DFT results

According to LAK, a neutral B vacancy (next to 4 N) in B3N2As [I-4m2] (30-atom cell, from the pure elements) (remark: doubtful: it includes the strain energy of another functional's geometry) has a formation energy of -0.4 eV.

According to WC, neutral V_In in In3PtSn2Sr3 [P31m] (relative to the pure elements, supercell of 27 atoms) (remark: doubtful: it includes the strain energy of another functional's geometry) has a formation energy of 1.6 eV.

At the HSE06 level, a neutral As-on-P antisite in In2BPAs2 [Imm2] (30-atom cell, from the pure elements) (remark: doubtful: it includes the strain energy of another functional's geometry) shows a formation energy of 0.0 eV.

According to PBEsol, a neutral P vacancy (site 1 of 3) in In8P3As4Sb [R3m] (48-atom cell, from the pure elements) has a formation energy of 2.4 eV.

According to HSE06, neutral Ag_Ti (next to 8 Al, 2 Ni and 2 Ti) in AgAl6NiTi4 [Imm2] (relative to the pure elements, supercell of 24 atoms) (remark: doubtful: it includes the strain energy of another functional's geometry) has a formation energy of 1.9 eV.

At the PET-OMat-S (machine-learned potential) level, neutral Ga_i in Ca2Ga7Ge [P-4m2] (relative to the pure elements, supercell of 30 atoms) shows a formation energy of 1.7 eV.

According to HSE06, neutral V_In (next to 2 As and 2 P) in AsIn5P2Sb2 [Cm] (relative to the pure elements, supercell of 30 atoms) (remark: doubtful) has a formation energy of 4.6 eV.

At the PET-OMat-S (machine-learned potential) level, a neutral Zn vacancy in WPd6Zn [P4/mmm] (32-atom cell, from the pure elements) shows a formation energy of 2.2 eV.

At the LDA level, neutral Mg_i in GeMgNb2O8 [Cm] (relative to the pure elements, supercell of 36 atoms) (remark: doubtful: it includes the strain energy of another functional's geometry) shows a formation energy of -0.2 eV.

At the vdW-DF-C09 level, neutral Vac_Te (next to 3 Cu and 1 V) in Cu6TaTe8V [P-4m2] (relative to the pure elements, supercell of 32 atoms) (remark: doubtful: it includes the strain energy of another functional's geometry) shows a formation energy of 2.7 eV.

According to PBEsol, neutral W_Co (next to 8 Co, 2 Nb, 1 Ta and 1 W) in Co9NbTaW [Amm2] (relative to the pure elements, supercell of 24 atoms) has a formation energy of 1.5 eV.

At the r2SCAN level, neutral Fe_Ni (next to 4 B, 5 Fe and 6 Ni) in B4Fe5Ni3 [Amm2] (relative to the pure elements, supercell of 36 atoms) shows a formation energy of 0.0 eV.